First-principles data

amorphous SiO₂ bearing 4.1 OH groups per square nanometer, F atom (in F4W; bonded to W; one of 4 alike) of the adsorbed product of the step O-H* + O-WF5* → (O)2WF4* + HF (earlier: WF6 binds at O-H and loses F as HF), adsorbate coverage of 0.69 per nm² by HSE06 ΔSCF on r2SCAN+rVV10 geometries (remark: its lab check passed, but had no case like this; one small patch, and a learned potential made the glass; the surface is metastable, as it has a lower form; the product may have lower forms) → binding energy E_b of the fluorine 1s level with respect to the vacuum level of the surface without adsorbates (calibrated to one measured line) 691.54 eV
bare Ge(100), with buckled dimers (p(2×2)), F atom (bonded to Ge of the surface; F-surface Ge 1.77 Å) of reacted XeF2 (split into Xe (with no bond to the surface) and 2 × F (on Ge)), coverage 0.78 per nm² by HSE06 ΔSCF on r2SCAN+rVV10 geometries (remark: its lab check passed, but had no case like this; other products may be lower) → binding energy E_b of the fluorine 1s level with respect to the vacuum level of the surface without adsorbates (calibrated to one measured line) 688.35 eV
o-Hf₀.₅Zr₀.₅O₂ layer with TiN(111) contacts on both sides and a surplus of 5.6 O atoms per nm², added F atom (bonded to 2 Hf at 2.13 to 2.17 Å and 1 Ti at 2.20 Å; 2.0 Å into the orthorhombic Hf0.5Zr0.5O2 from the electrode's outer plane that the polarization points towards) at F on O's site (2.0 Å into the orthorhombic Hf0.5Zr0.5O2 from the electrode's outer plane that the polarization points towards) in a stack by PBEsol ΔSCF on r2SCAN geometries (remark: atoms' shifts narrowly missed their lab check; one small model of the interface; the oxide has a head-to-head domain wall; the oxide's binding energies are probably too high) → Fermi-level-referenced F 1s binding energy (calibrated with one measured line) 686.10 eV
amorphous Al₂O₃ bearing 7.2 OH groups per square nanometer, F atom (in a molecule with no bond to the surface; bonded to S; F-S 1.57 Å) of intact adsorbed SF4, adsorbate coverage of 0.90 per nm² by r2SCAN ΔSCF on r2SCAN+rVV10 geometries (remark: its lab check passed, but had no case like this; one small patch, and a learned potential made the glass; the surface is metastable, as it has a lower form; partly dissociated, with a bond stretched by over 18%; at best metastable, as a reacted form is lower; less sure, as electrons probably drifted into a level that the hole pulls down) → binding energy E_b of the fluorine 1s level with respect to the vacuum level of the surface without adsorbates (calibrated to one measured line) 694.00 eV
β-Si3N4(0001) with 6.0 NH2 and 6.0 NH per nm², F atom (in F4H3MoN2; bonded to Mo; accepting 2 H bonds from N; one of 3 alike) of the adsorbed product of the step N-MoF5* + N2H4 → N-MoF4(NHNH2)* + HF (earlier: MoF6 binds at N-H and loses F as HF), coverage 0.67 per nm² by r2SCAN ΔSCF on r2SCAN+rVV10 geometries (remark: its lab check passed, but had no case like this; the product may have lower forms) → binding energy E_b of the fluorine 1s level with respect to the vacuum level of the surface without adsorbates (calibrated to one measured line) 687.36 eV
Ir(111) (clean surface), F atom (bonded to Ir of the surface) of adsorbed atomic F, adsorbate coverage of 0.98 per nm² by r2SCAN ΔSCF on r2SCAN+rVV10 geometries (remark: its lab check passed, but had no case like this) → F 1s XPS peak position on a Fermi-referenced binding-energy scale calibrated with one measured line 681.76 eV
Ru(0001)-(2×2) with 0.25 ML of O in hcp sites, F atom (in C4F5; bonded to C; F-C 1.39 Å; one of 3 alike) of reacted hexafluorobutadiene (split into F (on Ru) and C4F5 (on O and Ru)), adsorbate coverage of 0.99 per nm² by r2SCAN ΔSCF on r2SCAN+rVV10 geometries (remark: its lab check passed, but had no case like this; other products may be lower) → F 1s XPS peak position on a Fermi-referenced binding-energy scale calibrated with one measured line 685.26 eV
HfO₂ (amorphous, 6.7 surface F per nm²), surface F atom (bonded to 2 Hf; 1.6 Å below the surface's top heavy atom; one of 7 alike) by HSE06 ΔSCF on r2SCAN+rVV10 geometries (remark: its lab check passed, but had no case like this; one small patch, and a learned potential made the glass; the surface is metastable, as it has a lower form) → F 1s XPS binding energy on the vacuum scale with single-line experimental calibration 691.20 eV
NiSi(010) (clean surface, Pnma indexing, b = shortest axis), F atom (bonded to Si of the surface) of reacted SiMe3F (split into C3H9Si (on Si) and F (on Si)), adsorbate coverage of 0.89 per nm² by r2SCAN ΔSCF on r2SCAN+rVV10 geometries (remark: its lab check passed, but had no case like this; the thin slab distorts; the surface is metastable, as it has a lower form; other products may be lower) → F 1s XPS peak position on a Fermi-referenced binding-energy scale calibrated with one measured line 685.15 eV
(2×1)-reconstructed Si(100) surface with each dimer atom capped by one F, surface F atom (bonded to Si, and to Al of the adsorbate; level with the adsorbate-free surface's top heavy atom) beside reacted AlMe3 (split into C2H6AlF (with F from the slab, on F) and CH3 (on Si)), adsorbate coverage of 0.85 per nm² by HSE06 ΔSCF on r2SCAN+rVV10 geometries (remark: its lab check passed, but had no case like this; other products may be lower) → binding energy E_b of the fluorine 1s level with respect to the vacuum level of the surface without adsorbates (calibrated to one measured line) 692.91 eV
Mo(110) with half a monolayer of O adsorbed at three-fold hollows in a (2×1) pattern, F atom (in F5W; bonded to W; one of 3 alike) of the adsorbed product of the step WF6 → WF5* + F*, adsorbate coverage of 0.89 per nm² by RPBE ΔSCF on r2SCAN+rVV10 geometries (remark: its lab check passed, but had no case like this; the product may have lower forms) → F 1s XPS peak position on a Fermi-referenced binding-energy scale calibrated with one measured line 684.16 eV
bare RuAl(110) surface, F atom (bonded to 2 Al and Ru of the surface) of reacted WF6 (split into F4W (on Al and Ru) and 2 × F (on Al and Ru)), adsorbate coverage of 1.00 per nm² by PBEsol ΔSCF on r2SCAN+rVV10 geometries (remark: its lab check passed, but had no case like this; other products may be lower) → F 1s XPS peak position on a Fermi-referenced binding-energy scale calibrated with one measured line 684.72 eV
clean c-TaN(100) with a distorted structure, F atom (bonded to Ta of the surface; F-surface Ta 1.88 Å) of reacted NF3 (split into N (on Ta) and 3 × F (on Ta)), adsorbate coverage of 0.65 per nm² by PBEsol ΔSCF on r2SCAN+rVV10 geometries (remark: its lab check passed, but had no case like this; the thin slab distorts; the surface is metastable, as it has a lower form; the slab is probably too thin, so it may be 0.4 eV off; other products may be lower) → F 1s XPS peak position on a Fermi-referenced binding-energy scale calibrated with one measured line 685.27 eV
Cu(111) (clean surface), F atom (bonded to 3 Cu of the surface) of reacted FNO (split into F (on Cu) and NO (on Cu)), adsorbate coverage of 1.14 per nm² by r2SCAN ΔSCF on r2SCAN+rVV10 geometries (remark: its lab check passed, but had no case like this; other products may be lower) → F 1s XPS peak position on a Fermi-referenced binding-energy scale calibrated with one measured line 683.08 eV
clean amorphous InGaZnO₄, F atom (bonded to Ga and Zn of the surface) of reacted F2 (split into F (on Ga and Zn) and F (on Zn)), adsorbate coverage of 0.86 per nm² by HSE06 ΔSCF on r2SCAN+rVV10 geometries (remark: its lab check passed, but had no case like this; one small patch, and a learned potential made the glass; other products may be lower) → binding energy E_b of the fluorine 1s level with respect to the vacuum level of the surface without adsorbates (calibrated to one measured line) 690.47 eV
W(110) (clean surface), F atom (in C4F3; bonded to C; one of 3 alike) of reacted hexafluorobutadiene (split into 3 × F (on W) and C4F3 (on W)), adsorbate coverage of 0.88 per nm² by RPBE ΔSCF on r2SCAN+rVV10 geometries (remark: its lab check passed, but had no case like this; other products may be lower) → F 1s XPS peak position on a Fermi-referenced binding-energy scale calibrated with one measured line 685.58 eV
TiN(111), with a full layer of F in the places of the next N, surface F atom (bonded to 3 Ti; level with the surface's top heavy atom; one of 12 alike) by RPBE ΔSCF on r2SCAN+rVV10 geometries (remark: its lab check passed, but had no case like this; an idealized termination) → F 1s XPS peak position on a Fermi-referenced binding-energy scale calibrated with one measured line 685.79 eV
bare AlN(101̄0) surface, F atom (bonded to W, and to Al of the surface; one of 3 alike) of intact adsorbed WF6, adsorbate coverage of 1.08 per nm² by PBEsol ΔSCF on r2SCAN+rVV10 geometries (remark: its lab check passed, but had no case like this; partly dissociated, with a bond stretched by over 18%; at best metastable, as a reacted form is lower; less sure, as electrons probably drifted into a level that the hole pulls down) → binding energy E_b of the fluorine 1s level with respect to the vacuum level of the surface without adsorbates (calibrated to one measured line) 691.01 eV
bare, unpassivated (001) surface of the C54 polymorph of TiSi₂, F atom (bonded to Si; one of 2 alike) of intact adsorbed SiF4, adsorbate coverage of 0.64 per nm² by RPBE ΔSCF on r2SCAN+rVV10 geometries (remark: its lab check passed, but had no case like this; the thin slab distorts; the surface is metastable, as it has a lower form; a bond of the surface opens) → F 1s XPS peak position on a Fermi-referenced binding-energy scale calibrated with one measured line 686.36 eV
Co(0001) (clean surface), F atom (bonded to 3 Co of the surface) of reacted MoF6 (split into F5Mo (on Co) and F (on Co)), adsorbate coverage of 1.19 per nm² by RPBE ΔSCF on r2SCAN+rVV10 geometries (remark: its lab check passed, but had no case like this; other products may be lower) → F 1s XPS peak position on a Fermi-referenced binding-energy scale calibrated with one measured line 683.59 eV
fluorinated bixbyite Y2O3(111), with 3.1 bridging F per nm², surface F atom (bonded to 2 Y; level with the surface's top heavy atom; one of 2 alike) by HSE06 ΔSCF on r2SCAN+rVV10 geometries (remark: its lab check passed, but had no case like this) → F 1s XPS binding energy on the vacuum scale with single-line experimental calibration 688.96 eV
metal-insulator-metal stack of monoclinic (010) HfO₂ with (001) TiN electrodes and an additional oxygen dose of 7.5 × 10¹⁴ atoms/cm², added F atom (bonded to 1 Ti at 1.98 Å and 1 Hf at 2.02 Å with an angle of 127°; 1.6 Å into the monoclinic HfO2(010) from the electrode's outer plane) at F on O's site (1.6 Å into the monoclinic HfO2(010) from the electrode's outer plane) in a stack by PBEsol ΔSCF on r2SCAN geometries (remark: atoms' shifts narrowly missed their lab check; one small model of the interface; the oxide's binding energies are probably too high) → Fermi-level-referenced F 1s binding energy (calibrated with one measured line) 685.12 eV
bare m-ZrO₂(1̄11) surface, F atom (in F5W; bonded to W; 1.3 Å above the adsorbate-free surface's top heavy atom) of reacted WF6 (split into F5W (on O and Zr) and F (on Zr)), adsorbate coverage of 0.75 per nm² by r2SCAN ΔSCF on r2SCAN+rVV10 geometries (remark: its lab check passed, but had no case like this; other products may be lower) → binding energy E_b of the fluorine 1s level with respect to the vacuum level of the surface without adsorbates (calibrated to one measured line) 690.53 eV
4H-SiC/SiO₂ heterostructure formed on the polar faces (model no. 3), added F atom (bonded to 1 C at 1.43 Å; 0.6 Å into the amorphous SiO2 from the interface at the C face (000-1) of 4H-SiC) at a C dangling bond (backed by three Si) with added F (charge -2; 0.1 Å into the 4H-SiC from the interface at the C face (000-1) of 4H-SiC) in a stack by HSE06 ΔSCF (remark: atoms' shifts narrowly missed their lab check; one small model of the interface) → F 1s binding energy relative to the 4H-SiC valence band maximum, calibrated to one measured line 682.97 eV